DFT results

- MoMn₂Si (Fm3̄m, #225), neutral V(Si) defect, 32-atom supercell: PBEsol (remark: doubtful) density of states within about 0.4 eV of the Fermi energy 0.712 states/eV per atom